LAK on r2SCAN geometries predicts that an O atom (bonded to 1 In, 1 Ga and 2 Zn at 1.88 to 2.39 Å) in amorphous InGaZnO4 quenched at 270 K/ps (pristine structure from quench run 5) (remark: such values missed their lab check; a learned potential made the glass) has a ¹⁷O quadrupole coupling constant (C_Q) of -1.06 MHz.